According to r2SCAN meta-GGA, La2Cr4Si3GeC2 [I4mm, No. 107] has a mass density of 6.078 g/cc, an average nearest-neighbor distance of 2.312 angstrom, an a-axis length of 5.698 angstrom, a lattice parameter c of 11.22 angstrom, a mean bond length at the Si site for 14-fold coordination of 2.936 angstrom and a mean bond length at the Ge site for 14-fold coordination of 2.958 angstrom.
According to r2SCAN meta-GGA, barium vanadium oxide (BaVO2) [R-3m, No. 166] (remark: not the ground state) has a mass density of 6.450 g/cc, an average nearest-neighbor distance of 2.328 angstrom, an a-axis length of 3.416 angstrom, a lattice parameter c of 16.83 angstrom and an average distance from the Ba site to its 6 nearest neighbors of 2.669 angstrom.
According to r2SCAN meta-GGA, Ca4N2HBr [R-3m, No. 166] has a mass density of 3.080 g/cc, an average nearest-neighbor distance of 2.540 angstrom, an a-axis length of 3.636 angstrom, a lattice parameter c of 38.03 angstrom and an average distance from the Br site to its 6 nearest neighbors of 3.067 angstrom.
According to r2SCAN meta-GGA, Na2HgGeSSe3 [Cm, No. 8] has a mass density of 4.741 g/cc, an average nearest-neighbor distance of 2.479 angstrom, an a-axis length of 7.808 angstrom, a b of 8.166 angstrom, a lattice parameter c of 6.871 angstrom and an angle β between the conventional lattice vectors a and c of 109.8 degrees.
According to r2SCAN meta-GGA, chromium cadmium indium fluoride (CrCdInF6) [P312, No. 149] has a mass density of 4.230 g/cc, an average nearest-neighbor distance of 2.045 angstrom, an a-axis length of 5.622 angstrom and an average distance from the Cr site to its 6 nearest neighbors of 1.919 angstrom.
According to DFT (PBEsol), intermetallic MoRu [Pmma, No. 51] has a mass density of 11.41 g/cc, an average nearest-neighbor distance of 2.672 angstrom, an a-axis length of 4.369 angstrom, a b of 2.779 angstrom, a lattice parameter c of 4.724 angstrom and an average distance from the Ru site to its 12 nearest neighbors of 2.730 angstrom.
At the r2SCAN meta-GGA level, calcium aluminum gallium arsenide (Ca6AlGa3As8) [P1, No. 1] shows a mass density of 4.094 g/cc, an average nearest-neighbor distance of 2.610 angstrom, an a-axis length of 6.634 angstrom, a b of 8.234 angstrom, a lattice parameter c of 8.236 angstrom and a mean bond length at the Al site for 4-fold coordination of 2.467 angstrom.
According to r2SCAN meta-GGA, Cs3AuO [Pm-3m] has a mass density of 5.175 g/cc, an average nearest-neighbor distance of 3.146 angstrom, an a-axis length of 5.812 angstrom and an average distance from the Cs site to its 2 nearest neighbors of 2.906 angstrom.
According to r2SCAN+D3(BJ), GePSe [P-1, No. 2] has a mass density of 4.277 g/cc, an average nearest-neighbor distance of 2.321 angstrom and a mean bond length at the P site for 3-fold coordination of 2.326 angstrom.
According to r2SCAN meta-GGA, Ga4AlN4As [Imm2, No. 44] has a mass density of 5.584 g/cc, an average nearest-neighbor distance of 2.003 angstrom, an a-axis length of 3.340 angstrom, a b of 3.341 angstrom, a lattice parameter c of 23.28 angstrom and an average distance from the N site to its 4 nearest neighbors of 1.972 angstrom.
According to r2SCAN meta-GGA, Y2H2O2SeS [Pm] has a mass density of 3.707 g/cc, an average nearest-neighbor distance of 1.632 angstrom, an a-axis length of 6.106 angstrom, a b of 3.861 angstrom, a lattice parameter c of 6.556 angstrom and an angle β between the conventional lattice vectors a and c of 110.6 degrees.
According to rVV10, Ti3S2Se3Te [P3m1, No. 156] has a mass density of 4.715 g/cc, an average nearest-neighbor distance of 2.543 angstrom, an a-axis length of 3.560 angstrom, a lattice parameter c of 18.36 angstrom and an average distance from the Ti site to its 6 nearest neighbors of 2.576 angstrom.
According to r2SCAN meta-GGA, intermetallic TaNb6Au [Pm-3, No. 200] has a mass density of 10.74 g/cc, an average nearest-neighbor distance of 2.681 angstrom, an a-axis length of 5.249 angstrom and an average distance from the Au site to its 12 nearest neighbors of 2.941 angstrom.
At the r2SCAN meta-GGA level, yttrium gallium aluminum nitride (YGaAlN3) [P6_3mc, No. 186] shows a mass density of 4.779 g/cc, an average nearest-neighbor distance of 1.964 angstrom, an a-axis length of 3.337 angstrom, a lattice parameter c of 16.41 angstrom and an average distance from the Y site to its 4 nearest neighbors of 2.187 angstrom.
According to r2SCAN meta-GGA, intermetallic Cu2Al [C2/m, No. 12] has a mass density of 6.840 g/cc, an average nearest-neighbor distance of 2.518 angstrom, an a-axis length of 9.244 angstrom, a b of 2.847 angstrom, a lattice parameter c of 5.999 angstrom and an angle β between the conventional lattice vectors a and c of 108.6 degrees.
At the r2SCAN meta-GGA level, Cs3KH4S4 [R3m] shows a mass density of 2.668 g/cc, an average nearest-neighbor distance of 1.947 angstrom, an a-axis length of 10.85 angstrom, a lattice parameter c of 10.45 angstrom, a mean bond length at the K site for 3-fold coordination of 3.166 angstrom and a mean bond length at the Cs site for 3-fold coordination of 3.147 angstrom.
At the r2SCAN meta-GGA level, intermetallic Co3Al [Fm-3m, No. 225] shows a mass density of 7.475 g/cc, an average nearest-neighbor distance of 2.450 angstrom, an a-axis length of 5.657 angstrom and an average distance from the Co site to its 8 nearest neighbors of 2.450 angstrom.
At the r2SCAN meta-GGA level, lithium magnesium phosphide (LiMgP) [P6_3mc, No. 186] shows a mass density of 1.921 g/cc, an average nearest-neighbor distance of 2.543 angstrom, an a-axis length of 4.179 angstrom, a lattice parameter c of 7.111 angstrom and an average distance from the Mg site to its 10 nearest neighbors of 2.837 angstrom.
According to r2SCAN meta-GGA, CuAl3P2S2 [P-4m2, No. 115] has a mass density of 2.889 g/cc, an average nearest-neighbor distance of 2.321 angstrom, an a-axis length of 3.808 angstrom, a lattice parameter c of 10.73 angstrom and an average distance from the Al site to its 4 nearest neighbors of 2.336 angstrom.
According to r2SCAN meta-GGA, AlGe2Sb [I-42d, No. 122] has a mass density of 4.619 g/cc, an average nearest-neighbor distance of 2.540 angstrom, an a-axis length of 5.942 angstrom, a lattice parameter c of 11.97 angstrom and an average distance from the Al site to its 4 nearest neighbors of 2.498 angstrom.
According to r2SCAN meta-GGA, CdScGaSe2Te2 [C2, No. 5] has a mass density of 4.736 g/cc, an average nearest-neighbor distance of 2.540 angstrom, an a-axis length of 8.737 angstrom, a b of 11.43 angstrom, a lattice parameter c of 6.210 angstrom and an angle β between the conventional lattice vectors a and c of 133.6 degrees.
At the r2SCAN meta-GGA level, manganese germanide (Mn5Ge) [P-3m1, No. 164] shows a mass density of 6.473 g/cc, an average nearest-neighbor distance of 2.628 angstrom, an a-axis length of 4.344 angstrom, a lattice parameter c of 5.452 angstrom and an average distance from the Mn site to the atoms in its nearest-neighbour shell of 2.779 angstrom.
According to r2SCAN+rVV10, ordered MoS0.5Se1.5 [P-3m1, No. 164] has a mass density of 6.385 g/cc, an average nearest-neighbor distance of 2.493 angstrom, an a-axis length of 6.533 angstrom, a lattice parameter c of 6.486 angstrom and an average distance from the Mo site to its 6 nearest neighbors of 2.514 angstrom.
According to HSE06 hybrid DFT, Na2BiOF5 [I4mm, No. 107] has a mass density of 3.740 g/cc, an average nearest-neighbor distance of 2.104 angstrom, an a-axis length of 5.755 angstrom, a lattice parameter c of 9.814 angstrom and an average distance from the Na site to its 12 nearest neighbors of 3.048 angstrom.
According to DFT (PBEsol), intermetallic Lu5In [P4/mmm, No. 123] has a mass density of 10.43 g/cc, an average nearest-neighbor distance of 3.281 angstrom, an a-axis length of 3.393 angstrom, a lattice parameter c of 13.69 angstrom and an average distance from the Lu site to its 12 nearest neighbors of 3.355 angstrom.
According to r2SCAN meta-GGA, TiMo6 [R-3m] has a mass density of 9.477 g/cc, an average nearest-neighbor distance of 2.692 angstrom, an a-axis length of 4.449 angstrom, a lattice parameter c of 19.12 angstrom and an average distance from the Ti site to its 8 nearest neighbors of 2.741 angstrom.
According to r2SCAN meta-GGA, Ti3Zn2In [P4/mmm] has a mass density of 6.549 g/cc, an average nearest-neighbor distance of 2.767 angstrom, an a-axis length of 2.879 angstrom, a lattice parameter c of 11.90 angstrom and an average distance from the In site to its 12 nearest neighbors of 2.983 angstrom.
At the DFT (PBEsol) level, iron tungsten boride (FeWB4) [Immm, No. 71] shows a mass density of 9.559 g/cc, an average nearest-neighbor distance of 1.932 angstrom, an a-axis length of 2.978 angstrom, a b of 5.301 angstrom, a lattice parameter c of 6.227 angstrom and an average distance from the Fe site to its 12 nearest neighbors of 2.331 angstrom.
At the HSE06 hybrid DFT level, NaZnCdGaO4 [I-4, No. 82] shows a mass density of 5.169 g/cc, an average nearest-neighbor distance of 1.967 angstrom, an a-axis length of 5.004 angstrom, a lattice parameter c of 8.582 angstrom, a mean bond length at the Cd site for 4-fold coordination of 2.199 angstrom and a mean bond length at the Zn site for 4-fold coordination of 1.982 angstrom.
According to r2SCAN meta-GGA, InZrCu4 [F-43m] has a mass density of 8.754 g/cc, an average nearest-neighbor distance of 2.628 angstrom, an a-axis length of 7.042 angstrom and an average distance from the In site to its 16 nearest neighbors of 2.952 angstrom.
At the DFT (PBEsol) level, Zr2Ta2CoIrSi4 [C222, No. 21] shows a mass density of 9.484 g/cc, an average nearest-neighbor distance of 2.476 angstrom, an a-axis length of 5.438 angstrom, a b of 10.78 angstrom, a lattice parameter c of 5.421 angstrom and a mean bond length at the Co site for 8-fold coordination of 2.549 angstrom.
According to r2SCAN meta-GGA, lithium silver aluminum telluride (LiAgAl2Te4) [I-4, No. 82] has a mass density of 4.639 g/cc, an average nearest-neighbor distance of 2.669 angstrom, an a-axis length of 6.376 angstrom, a lattice parameter c of 11.96 angstrom and an average distance from the Al site to its 4 nearest neighbors of 2.631 angstrom.